Mo3V4 in R-3m / DFT-LDA (remark: doubtful: it includes the strain energy of another functional's geometry) / formation energy -0.11 eV/atom
Hf3NbCN2 in Imm2, (010) surface, 11.3 Å film / r2SCAN+SOC / theoretical band gap 0.00 eV